Computed values

Formula	Symmetry	System	Theory	Remark	Total-energy difference E − E(ordered Pmc21) [meV per atom]
MgCdTe2	P1	Cm order with 58% unlike pairs	BEEF-vdW	doubtful: it includes the strain energy of another functional's geometry	0.116
In2AsSb	P1	-	HSE12s	doubtful: it includes the strain energy of another functional's geometry	8.756